First-principles data

According to r2SCAN, matlockite-type SrFCl (-1.5% uniaxial strain along [100]) has a calculated min. direct gap of 6.435 eV.